First-principles data

| formula | system | theory | minimum Mo-Rh distance from the solute [Å] | net Bader charge of the Mo solute [e] | Voronoi volume V_V of solute Mo [Å^3] |
|---|---|---|---|---|---|
| Mo at the Rh Σ11 (113) symmetric tilt GB with [1-10] tilt axis (fcc) | optimal segregation site, A = 0.84 nm² per solute atom | r2SCAN meta-GGA | 2.49 | 1.08 | 13.8 |